{"compound": "CoPdB", "space_group": "Fdd2, orthorhombic", "method": "PBE", "ΔEf [eV per atom]": -0.2}
{"compound": "BiNbO4", "space_group": "Pnna", "method": "PBEsol", "remark": "doubtful: it includes the strain energy of another functional's geometry", "ΔEf [eV per atom]": -2.1}
{"compound": "GdLaCo4Ni6", "space_group": "Pmmm, orthorhombic", "method": "PBE+U", "ΔEf [eV per atom]": -0.2}
{"compound": "ZrGeTe4", "space_group": "Cmc21", "method": "PET-OMAD-S (machine-learned potential)", "remark": "doubtful: it includes the strain energy of another functional's geometry", "ΔEf [eV per atom]": -0.5}
{"compound": "HfTa2NbN4", "space_group": "P-6m2", "system": "P-6m2 order with 20% unlike pairs", "method": "r2SCAN", "remark": "doubtful: it includes the strain energy of another functional's geometry", "ΔEf [eV per atom]": -1.4}
{"compound": "Mg2SSe", "space_group": "P3m1, trigonal", "method": "revPBE+D3(BJ)", "ΔEf [eV per atom]": -1.4}
{"compound": "In3BP4", "space_group": "P-43m, cubic", "method": "PET-OMat-S (machine-learned potential)", "ΔEf [eV per atom]": -0.1}
{"compound": "Al2SbAs", "space_group": "P-4m2", "method": "PET-MAD-S 1.6 (machine-learned potential)", "ΔEf [eV per atom]": -0.4}